DFT results

crystal	symmetry	system	theory	result
Cs₄RaU₃O₁₂	Im3̄	-	HSE06	computed band gap 3.93 eV
Sc4(SO4)5(S2O3)	P1	-	r2SCAN	atomic volume 14.7 Å³/atom
Zr₂Fe₃Ni₉P₇	P6̄	-	PBEsol	ρ 7.50 g/cc; DOS(EF) 0.62 per eV per atom
Lu₃Ru₉Ge₂B₄	P6/mmm	-	r2SCAN	rigidity modulus 73.6 GPa; Young's modulus (Y) 198 GPa
ordered Rb₀.₅Na₀.₅FeO₂	P2₁	element: Fe	PBEsol+U+V	mean U_LR 6.37 eV; linear-response inter-site V averaged over the ligands 1.56 eV; d-state share of the valence band edge calculated with PBEsol+U+V 14 %
Cr₂VO₆	Fdd2	-	r2SCAN+U	ρ 4.78 g/cc; E_compound − E_competing phases 33 meV/atom; DOS(EF) 0.17 per eV per atom
GdMg4Pd2Ag3	I4/m	-	r2SCAN	total magnetic moment per atom 0.74 μ_B/atom
pyrophyllite dehydroxylate (Al₂Si₄O₁₁)	-	-	PBE	total magnetic moment per atom 0.00 μ_B/atom